Simulation summary

DFT-PBEsol predicts that AlB7N8 (space group P3m1) (+1% biaxial strain in the (0001) plane) has a volume of 6.5 Å³/atom.
DFT-HSE06 predicts that TiRh4Zn2Ge (space group P4/mmm, tetragonal) (remark: doubtful: it includes the strain energy of another functional's geometry) has a formation energy of -0.88 eV/atom.
DFT (LDA) gives Ta4CuGa (space group I422, tetragonal) a density of states within about 0.2 eV of the Fermi level of 0.689 states/eV per atom.
DFT-r2SCAN gives Pb3SnS4 (space group C2/m, monoclinic) a shortest distance from Pb to its first shell of neighbours of 2.961 Å and a longest distance from Pb to its first shell of neighbours of 3.009 Å.
DFT-r2SCAN gives NaLi2AuI4 (space group I-42m, tetragonal) (at the lattice parameters of NaLi2AgI4) (remark: without LO-TO splitting) a highest zone-center phonon of 271 cm-1.
DFT-r2SCAN predicts that RbMg3ZnPAs2 (space group Pmm2, orthorhombic) (at the lattice parameters of CsMg3ZnPAs2) has a mean distance to the nearest neighbour of 2.735 Å and a mean distance from the Rb site to its 20 nearest neighbours of 4.141 Å.
DFT-PBEsol gives CdSn2As2 (space group R-3m, rhombohedral) a volume of 24.0 Å³/atom.
DFT-r2SCAN gives LaCoAl5 (space group P4/mmm, tetragonal) a lowest optical phonon at the zone centre (negative if imaginary) of 130.8 cm⁻¹.
DFT-HSE06 gives ordered ZnS0.5Se0.5 (space group P3m1, trigonal) (+0.75% uniaxial strain parallel to [0001]) a theoretical band gap of 2.63 eV.
BLYP gives Sr2AuP (space group R3m) (remark: doubtful) a hole mass (harmonic mean over directions) of 1.681 m_e.
DFT-HSE06 gives MnCo3Se4 (space group P-43m, cubic) a largest spin moment on one atom of 4.456 μB.
DFT-HSE06 predicts that TiRh3 (space group Pm-3m) (+3% uniaxial strain along [001]) (remark: without LO-TO splitting) has a highest zone-center phonon of 230 cm-1.